Computed values

r²SCAN+rVV10 gives Ba3SrAs3 (space group P213) a total magnetic moment per atom of 0.0 μB/atom.